Calculated properties

With r²SCAN, we obtain for a dilute B solute on Si's site in orthorhombic TiNiSi (Pnma) (remark: with a chemical potential of -1.8 eV for the replaced atom) a heat of solution from its element of -0.79 eV. Calculations on a dilute Cu solute in LiYbSb (Pnma) with r²SCAN (remark: it replaces Li; with a chemical potential of -0.82 eV for the replaced atom) yield a heat of solution from its element of 0.18 eV. Calculations on In in dilute solid solution in Co7NiSi16 (Fm-3m) with r²SCAN (remark: it replaces Si; with a chemical potential of -0.25 eV for the replaced atom) yield a heat of solution from its element of 1.72 eV. With r²SCAN, we obtain for Cu in dilute solid solution in WC-type MoP (remark: it replaces P; with a chemical potential of -1.42 eV for the replaced atom) a heat of solution from its element of 1.31 eV. With r²SCAN, we obtain for Ca in dilute solid solution in tau7-Al3Fe2Si3 (remark: it replaces Al; with a chemical potential of -0.04 eV for the replaced atom) a heat of solution from its element of 0.94 eV. Calculations on V in dilute solid solution in LaMnSi2 (Cmcm) with r²SCAN (remark: it replaces Mn; with a chemical potential of -0.53 eV for the replaced atom) yield a heat of solution from its element of -0.60 eV. With r²SCAN, we obtain for a dilute boron dopant on a germanium site in CuGeTi (Pnma) (remark: with a chemical potential of -0.27 eV for the replaced atom) a heat of solution from its element of 0.34 eV. Calculations on Al in dilute solid solution in fcc Ir with r²SCAN (remark: it replaces Ir) yield a heat of solution from its element of -1.66 eV, a heat of solution at saturation of 0.41 eV, a change of volume of -0.7 Å³ per solute atom and a strongest binding with a neighbouring vacancy of -0.17 eV. Calculations on a dilute Y solute in C40 TaSi2 (P6222) with r²SCAN (remark: it replaces Ta; with a chemical potential of -1.38 eV for the replaced atom) yield a heat of solution from its element of 0.31 eV. With r²SCAN, we obtain for a dilute barium dopant on a tantalum site in δ-NTa (remark: with a chemical potential of -0.6 eV for the replaced atom) a heat of solution from its element of 0.82 eV. With r²SCAN, we obtain for a dilute Sb solute in Ti2C (Fd-3m) (remark: it replaces Ti; with a chemical potential of 0.0 eV for the replaced atom) a heat of solution from its element of 3.18 eV. With r²SCAN, we obtain for Al in dilute solid solution in face-centered cubic Pd (remark: it replaces Pd) a heat of solution from its element of -2.68 eV, a heat of solution at saturation of 0.09 eV and a change of volume of -2.3 Å³ per solute atom. Calculations on Ti in dilute solid solution in type-I clathrate Ba4Si23 with r²SCAN (remark: it replaces Si; with a chemical potential of 0.0 eV for the replaced atom) yield a heat of solution from its element of -0.02 eV. With r²SCAN, we obtain for a dilute B solute on Ge's site in NiGe2 (Cmce) (remark: with a chemical potential of 0.0 eV for the replaced atom) a heat of solution from its element of 1.63 eV. Calculations on Ca in dilute solid solution in Nb3Si2 (P4/mbm) with r²SCAN (remark: it replaces Nb; with a chemical potential of -1.0 eV for the replaced atom) yield a heat of solution from its element of 0.65 eV. With r²SCAN, we obtain for a dilute Hf solute in MnPt (P4/mmm) (remark: it replaces Mn; with a chemical potential of -1.23 eV for the replaced atom) a heat of solution from its element of -1.62 eV. Calculations on V in dilute solid solution in C49 Si2Zr with r²SCAN (remark: it replaces Zr; with a chemical potential of -1.97 eV for the replaced atom) yield a heat of solution from its element of 0.01 eV. Calculations on Ir in dilute solid solution in hexagonal graphite (C) with r2SCAN+rVV10 (remark: it replaces C) yield a heat of solution from its element of 5.59 eV, a heat of solution at saturation of 5.59 eV and a change of volume of 6.7 Å³ per solute atom. Calculations on a dilute Ti solute in NbAs (I41md) with r²SCAN (remark: it replaces Nb; with a chemical potential of -1.35 eV for the replaced atom) yield a heat of solution from its element of -1.59 eV. Calculations on Al in dilute solid solution in Ni4Sn2Sr (I4/mcm) with r²SCAN (remark: it replaces Sn; with a chemical potential of -0.54 eV for the replaced atom) yield a heat of solution from its element of -0.72 eV. With r²SCAN, we obtain for a dilute Sb solute in W2C (P-31m) (remark: it replaces W; with a chemical potential of 0.0 eV for the replaced atom) a heat of solution from its element of 4.50 eV. Calculations on Fe in dilute solid solution in AlCTi3 (Pm-3m) with r²SCAN (remark: it replaces Al; with a chemical potential of -0.95 eV for the replaced atom) yield a heat of solution from its element of 0.37 eV. With r2SCAN+rVV10, we obtain for a dilute Cr solute in Sb4Te3 (R-3m) (remark: it replaces Sb; with a chemical potential of 0.0 eV for the replaced atom) a heat of solution from its element of -0.51 eV. Calculations on Cr in dilute solid solution in delta-NW (P-6m2) with r²SCAN (remark: it replaces W; with a chemical potential of 0.0 eV for the replaced atom) yield a heat of solution from its element of -1.79 eV. Calculations on V in dilute solid solution in rock-salt ScSe (Fm-3m) with r²SCAN (remark: it replaces Sc; with a chemical potential of -0.27 eV for the replaced atom) yield a heat of solution from its element of 1.67 eV. Calculations on Al in dilute solid solution in N6Ta5 (P6_3/mcm) with r²SCAN (remark: it replaces Ta; with a chemical potential of -1.7 eV for the replaced atom) yield a heat of solution from its element of -2.50 eV. With r²SCAN, we obtain for a dilute Ga solute in Cu3Al (Pmmn) (remark: it replaces Al; with a chemical potential of -0.69 eV for the replaced atom) a heat of solution from its element of -0.28 eV. Calculations on Ge in dilute solid solution in HfMn6Sn6 (P6/mmm) with r²SCAN (remark: it replaces Sn; with a chemical potential of 0.0 eV for the replaced atom) yield a heat of solution from its element of -0.28 eV. With r²SCAN, we obtain for a dilute calcium dopant on a chromium site in B4Cr (Pnnm) (remark: with a chemical potential of -1.36 eV for the replaced atom) a heat of solution from its element of 6.95 eV. With r²SCAN, we obtain for Ca in dilute solid solution in MoN6Ti5 (C2/m) (remark: it replaces Ti; with a chemical potential of -2.8 eV for the replaced atom) a heat of solution from its element of -1.11 eV. With r²SCAN, we obtain for Co in dilute solid solution in hexagonal CW (remark: it replaces W; with a chemical potential of -0.35 eV for the replaced atom) a heat of solution from its element of 2.70 eV. Calculations on a dilute Zn solute in delta-AuSn (P63/mmc) with r²SCAN (remark: it replaces Sn; with a chemical potential of -0.26 eV for the replaced atom) yield a heat of solution from its element of -0.24 eV.